Simulation summary

TiSiC2 [P-4m2], +2% uniaxial strain along [001], other dimensions held | MACE-MPA-0 (machine-learned potential) | minimum optical phonon frequency ω_min at the Γ point (imaginary modes negative): 115.2 cm⁻¹
CdZn3Se3Te [P3m1] | DFT-LDA | minimum optical phonon frequency ω_min at the Γ point (imaginary modes negative): 26.91 cm⁻¹
palmierite-type Ba3Nb2O8 [R-3m], -3% biaxial strain in the (10-10) plane | DFT (PBEsol) | minimum optical phonon frequency ω_min at the Γ point (imaginary modes negative): -67.21 cm⁻¹ | ⟨ε∞⟩: 3.942 | n_avg (long-wavelength limit, mean over directions): 1.985
NaCaP [P4/nmm] | PET-OMAD-S (machine-learned potential) | minimum optical phonon frequency ω_min at the Γ point (imaginary modes negative): -53.35 cm⁻¹
Ta3Mo3Pt2 [R32] | r2SCAN meta-GGA | minimum optical phonon frequency ω_min at the Γ point (imaginary modes negative): 87.40 cm⁻¹
Cs2PoBrCl5 [I4mm], +2% equibiaxial strain in (100) | r2SCAN meta-GGA | minimum optical phonon frequency ω_min at the Γ point (imaginary modes negative): 26.52 cm⁻¹ | ⟨ε∞⟩: 3.025 | n_avg (long-wavelength limit, mean over directions): 1.739
TiRhCu4 [F-43m] | DFT (PBEsol) | minimum optical phonon frequency ω_min at the Γ point (imaginary modes negative): 91.33 cm⁻¹ | λe-ph: 0.305 | electron mean free path (EMFP) at 300 K: 4.315 nm
Ti3Pt4 [I4/mmm], uniaxially strained by +1.6% along [100] | PET-MAD-S 1.6 (machine-learned potential) | minimum optical phonon frequency ω_min at the Γ point (imaginary modes negative): 56.60 cm⁻¹